DFT results

1. N substituting for O near the a-HfO2/a-InGa3Zn2O8 interface, z = 1.5 Å into a-InGa3Zn2O8 (z = 0 at interface 1), bonding neighbors: 2 Ga, 1 Hf: HSE (remark: one site in one model; the glass itself may hold the carrier; includes a wider rearrangement of the stack; not converged with the cell's size; its depth differs with its charge; this method missed its lab check) Fermi level above the amorphous InGa3Zn2O8 VBM at which charge states +5 and +4 have equal formation energy 2.48 eV, (+5/+4) charge transition level below the CBM of amorphous InGa3Zn2O8 0.38 eV, Fermi level above the amorphous HfO2 VBM at which charge states +5 and +4 have equal formation energy 1.96 eV, (+5/+4) charge transition level below the CBM of amorphous HfO2 3.59 eV